Calculated properties

According to HSE12s+SOC, the (101) surface of YNi2Cu4 (space group I4/mmm) (3.8 Å film) has an electronic density of states near the Fermi level (within about 0.2 eV) of 0.319 states/eV per atom. According to HSEsol, the (10-10) surface of Y3NiGa3Si2 (space group P-62m) (17.6 Å film) has an electronic density of states near the Fermi level (within about 0.2 eV) of 0.347 states/eV per atom.